Task: estimate the r2SCAN meta-GGA result for La3Ir2Si2 (space group Cmcm).
Answer: mean La Bader volume 22.4 Å3, mean Ir Bader volume 27.3 Å3 and mean Si Bader volume 17.4 Å3